crystal & case & theory & remark & result \\
\hline
ZrO2 (amorphous) & reaction Zr-O + H2O → Zr-OH + H-O of one molecule with one Zr-O bond, attack at the Zr of one ZrO7 unit, 2.05 Å bond taken as typical, leaving O shared by 3 Zr at 98° and 140° to this bond & PBE0-D3(BJ) on r2SCAN+rVV10 geometries & a learned potential made the glass; the attacked bond doesn't fully break & theoretical gap of the cell at Γ (at the transition state) 5.93 eV; theoretical gap of the cell at Γ (in the product) 5.90 eV \\
InGaZnO4 (amorphous, low density, 4.75 g/cm³) & O atom (bonded to 2 In and 1 Ga; 3.90 Å from the defect) at an O vacancy (charge +2; the missing O was bonded to 3 In; nearest metals In at 2.4 Å, In at 2.6 Å, In at 2.9 Å, Zn at 3.1 Å and In at 4.0 Å) & r2SCAN & not checked against measurements; a learned potential made the glass; without the cell's charged background, about 0.2 eV higher per unit of positive charge; with the core hole its sign may differ & initial-state O 1s binding-energy shift (relative to its element's mean in the defect-free film) -0.07 eV; initial-state O 1s binding-energy shift (relative to the same atom without the defect) 0.03 eV \\
dried a-SiO2 with strained, exposed Si sites and 1.4 free OH/nm² & reaction SiCl4 → SiCl3* + Cl* (opening one of the surface's Si-O bonds), surface cell area 1.45 nm² & HSE06-D3(BJ)//r2SCAN+rVV10 & not checked against measurements; one patch of a glass that a learned potential made; the slab has a lower form & reaction energy (from the separated reactants to the adsorbed products) -1.46 eV \\
non-crystalline Al2O3 carrying 7.2 OH per nm² of surface & O atom (in CH3O3S; bonded to S, and to Al of the surface) of reacted MeSO3H (split into CH3O3S (on Al) and H (on O)), surface coverage 0.90 nm⁻² & r2SCAN ΔSCF on r2SCAN+rVV10 geometries & not checked against measurements; one small patch, and a learned potential made the glass; the surface is metastable, as it has a lower form; other products may be lower & core-level O 1s binding-energy shift (relative to O bonded to S in gaseous MeSO3H) -0.73 eV; initial-state part of the O 1s shift (relative to O bonded to S in gaseous MeSO3H) 0.38 eV; final-state (screening) part of the O 1s shift (relative to O bonded to S in gaseous MeSO3H) -1.11 eV \\
non-crystalline HfO2 with 6.7 surface OH groups per square nanometer & reaction O-H* + Ta(NMe2)5 → O-Ta(NMe2)4* + HNMe2 (Ta(NMe2)5 = pentakis(dimethylamido)tantalum), 1.19 nm² slab cell, gas phase at 10 Pa & transition-state theory on optB88-vdW//r2SCAN+rVV10 & r2SCAN+rVV10 missed its lab check on sticking probabilities; a lower, reacted state exists; an upper limit; no saddle was found; one patch of a glass that a learned potential made & log10 of the reaction probability per collision (250 °C) 0.0 \\
B1 magnesium oxide & H at an interstitial site (H_i), charge -1, Td symmetry, atom: the defect's H, with 4 Mg and 4 O as neighbours & r2SCAN & - & single-atom (Einstein) wavenumber (stiffest axis, with all other atoms held) 1711 cm-1; single-atom (Einstein) wavenumber (middle axis, with all other atoms held) 1710 cm-1; single-atom (Einstein) wavenumber (softest axis, with all other atoms held) 1709 cm-1 \\
CH3OH* dissociation into CH3* and OH* on Rh(111) with 9.9 preadsorbed CO per nm² & supercell area of 1.01 nm² & optB88-vdW//rev-vdW-DF2 & the same calculation in rev-vdW-DF2 missed its lab check on clean surfaces' barriers; the barrier may be too high, as the path starts above the reactants' lowest state & activation barrier from the adsorbed reactant 2.06 eV; reverse activation barrier from the separately adsorbed products 1.46 eV; energy of the transition state relative to the gas-phase reactant 1.28 eV; energy of the transition state less that on the clean surface, both relative to the gas 0.15 eV \\
amorphous In-Ga-Zn-O (In:Ga:Zn = 2:1:1) & In atom (with a share of the trapped electrons; neighbours O at 2.09, 2.20, 2.21 and 2.30 Å; nearest metal In at 2.90 Å; 2.8 Å from the defect) at an O vacancy holding one H (charge -1; as H on metal; the missing O was bonded to 3 In and 1 Zn; nearest metals Zn at 1.9 Å, In at 2.2 Å, In at 2.2 Å, In at 2.8 Å and Zn at 3.5 Å) & LAK ΔSCF on r2SCAN geometries & not checked against measurements; a learned potential made the glass; it may ionize in a larger cell; metals trap two of the electrons, and in HSE06 such forms are almost never as stable as charge +1; without the cell's charged background, about 0.2 eV higher per unit of positive charge & core-level In 3d binding-energy shift (relative to its element's mean in the defect-free film) -0.15 eV \\
dissociation of adsorbed CH3CH(C)NCHCNCCH2 into adsorbed CH3CH(C)NCHCNCCH and H on Ni(111) & - & r2SCAN+rVV10//rev-vdW-DF2 & the same calculation in rev-vdW-DF2 missed its lab check; close to its periodic image, so may depend on the cell's size & activation barrier from the adsorbed reactant 0.65 eV \\
adsorbate-free Cu(111) surface & ordered monolayer of the carboxylic acid C19H38O2 (R-COOH → RCOO* + ½ H2, R = octadecyl), packing density 3.64 molecules/nm², 1 per supercell & BEEF-vdW on rev-vdW-DF2 geometries & this kind of calculation missed its lab check; such changes were mostly too negative & change in work function on coating -0.75 eV \\
dissociation of adsorbed CH2C(C)CH2 into adsorbed CH2C(C)CH and H on Ru(10-15) & - & rev-vdW-DF2 & - & C-H distance in the transition state (breaking bond) 1.63 Å; magnitude of the transition state's imaginary frequency (rigid slab) 964 cm-1; net Bader charge on the adsorbate in the transition state -0.89 e; zero-point correction to the forward barrier -0.16 eV \\
Si(111) covered by 1 ML H (one per top Si atom) & etch step (*Si)3SiH + HBr(g) → (*Si)2SiHBr + *SiH (HBr breaking the Si-Si back bond), 1.15 nm² supercell & transition-state theory on HSE06-D3(BJ)//r2SCAN+rVV10 & r2SCAN+rVV10 missed its lab check on barriers & log10 of the rate of crossing the barrier in s⁻¹ (from the gas at 1 Torr, per free site, 25 °C) -21.4; log10 of the rate of crossing the barrier in s⁻¹ (from the gas at 1 Torr, per free site, 250 °C) -10.8; log10 of the rate of crossing the barrier in s⁻¹ (from the gas at 1 Torr, per free site, 600 °C) -5.1; log10 of the rate constant of crossing the barrier in s⁻¹ (from the adsorbed state, 25 °C) -15.0; log10 of the rate constant of crossing the barrier in s⁻¹ (from the adsorbed state, 250 °C) -3.3 \\